DFT results

Compound	Space group	System	Theory	Remark	Result
Al4 Br1 Cl1 I2 Te4	P1	-	rVV10	-	enthalpy of formation -0.80 eV per atom
BaRh2GaAs	I4mm	-	HSE06 hybrid DFT	-	average volume per atom 21.1 Å^3/atom
Al1 C2 Zr1	P4/mmm	-	BEEF-vdW	without LO-TO splitting	maximum zone-center phonon frequency (no LO-TO splitting) 638 1/cm
Pb1 Se1 Sn1 Te1	P21/m	shear strain of +2.4% between the [100] and [010] directions	HSE06 hybrid DFT	-	theoretical band-gap energy 0.52 eV